DFT results

Within a mean-field microkinetic model on r²SCAN+rVV10//rev-vdW-DF2 (worse than guessing on published processes), thermal ALD of Ru on Ru(0001) from Ru(dmpd)2, then O2, then H2 (doses: 10 Pa for 2 s then 100 Pa for 10 s then 100 Pa for 10 s, with 5 s purges, dmpd: 2,4-dimethylpentadienyl) (remark: this model missed its lab check; the model has no sink for the precursor's carbon, so any that stays limits growth; no growth of Ru, with solid RuO2 favoured; that may be false, as this functional puts deposition too far uphill) is found to have a net number of Ru atoms deposited per unit area per cycle at 100 °C of 0.00 atoms/nm².